Computed values

Calculations on the reaction Rh(CH2CHCHCH2)(Cp)* → Rh(CH2CHCHCH2)* + (Cp)* on Rh(111) with harmonic transition-state theory on r²SCAN+rVV10//rev-vdW-DF2 (remark: the same calculation in rev-vdW-DF2 missed its lab check on barriers; the saddle has no imaginary mode on a rigid slab; the slab's lower magnetic state isn't used) yield a lg(k_fwd/s⁻¹) at 200 °C of 12.3, a lg(k_fwd/s⁻¹) at 300 °C of 12.3, a lg(k_fwd/s⁻¹) at 400 °C of 12.3, a log10 of the site-normalized backward rate constant in s⁻¹ at unit coverages, 300 °C of 6.5 and a log10 of the reactive sticking coefficient at 300 °C of 0.0. With harmonic transition-state theory on optB88-vdW//rev-vdW-DF2, we obtain for CHCHCCHCH dissociation into CHCHC and C2H2 on the Si-terminated (011) surface of PtSi (lattice axes b < a < c) (remark: the same calculation in rev-vdW-DF2 missed its lab check on barriers) a lg(k_fwd/s⁻¹) at 200 °C of -14.4, a lg(k_fwd/s⁻¹) at 300 °C of -9.5 and a lg(k_fwd/s⁻¹) at 400 °C of -6.0. Calculations on the reaction Ti(CH3CH(CH3)OH)(CH3CH(CH3)O)2(NH2)* → Ti(CH3CH(CH3)O)2(NH2)* + CH3CH(CH3)OH* on N/Ti-terminated TiN(100) with harmonic transition-state theory on rev-vdW-DF2 (remark: this method missed its lab check on barriers) yield a lg(k_fwd/s⁻¹) at 200 °C of 7.5, a lg(k_fwd/s⁻¹) at 300 °C of 8.5, a lg(k_fwd/s⁻¹) at 400 °C of 9.3 and a log10 of the site-normalized backward rate constant in s⁻¹ at unit coverages, 300 °C of 10.7. Calculations on the reaction C2H4* → CH2CH* + H* on Si-terminated ZrSi2(021) (axes c < a < b) with harmonic transition-state theory on optB88-vdW//rev-vdW-DF2 (remark: the same calculation in rev-vdW-DF2 missed its lab check on barriers; the barrier may be too low, as DFT didn't follow the whole path) yield a lg(k_fwd/s⁻¹) at 200 °C of 4.5, a lg(k_fwd/s⁻¹) at 300 °C of 6.0, a lg(k_fwd/s⁻¹) at 400 °C of 7.0, a log10 of the site-normalized backward rate constant in s⁻¹ at unit coverages, 300 °C of 1.9 and a log10 of the reactive sticking coefficient at 300 °C of -1.0. Calculations on MoOBr3(ads) → MoOBr2(ads) + Br(ads) on the Mo(110) surface with harmonic transition-state theory on r²SCAN+rVV10//rev-vdW-DF2 (remark: the same calculation in rev-vdW-DF2 missed its lab check on barriers; further bonds break past the saddle) yield a lg(k_fwd/s⁻¹) at 200 °C of 10.9, a lg(k_fwd/s⁻¹) at 300 °C of 11.1, a lg(k_fwd/s⁻¹) at 400 °C of 11.3 and a log10 of the site-normalized backward rate constant in s⁻¹ at unit coverages, 300 °C of 9.8. With harmonic transition-state theory on optB88-vdW//rev-vdW-DF2, we obtain for MoO2(NH2)Cl* → MoO2Cl* + NH2* on the Mo/N-terminated β-Mo2N(001) surface (remark: the same calculation in rev-vdW-DF2 missed its lab check on barriers) a lg(k_fwd/s⁻¹) at 200 °C of 3.9, a lg(k_fwd/s⁻¹) at 300 °C of 5.5, a lg(k_fwd/s⁻¹) at 400 °C of 6.7 and a log10 of the site-normalized backward rate constant in s⁻¹ at unit coverages, 300 °C of 11.8. Calculations on the reaction RuO(C6H6)* → Ru(C6H6)* + O* on Ru(10-15) with harmonic transition-state theory on r²SCAN+rVV10//rev-vdW-DF2 (remark: the same calculation in rev-vdW-DF2 missed its lab check on barriers; a bond is so stretched that an adsorbate may be little more than its pieces; the barrier may be too low, as DFT didn't follow the whole path) yield a lg(k_fwd/s⁻¹) at 200 °C of 10.0, a lg(k_fwd/s⁻¹) at 300 °C of 10.6 and a lg(k_fwd/s⁻¹) at 400 °C of 11.0. Calculations on splitting of Al(C2H5)2F* into Al(C2H5)F* + C2H5* on the mixed aluminum/nickel-terminated NiAl(110) surface with harmonic transition-state theory on optB88-vdW//rev-vdW-DF2 (remark: the same calculation in rev-vdW-DF2 missed its lab check on barriers) yield a lg(k_fwd/s⁻¹) at 200 °C of 9.0, a lg(k_fwd/s⁻¹) at 300 °C of 9.5, a lg(k_fwd/s⁻¹) at 400 °C of 9.9, a log10 of the site-normalized backward rate constant in s⁻¹ at unit coverages, 300 °C of 10.5 and a log10 of the reactive sticking coefficient at 300 °C of 0.0.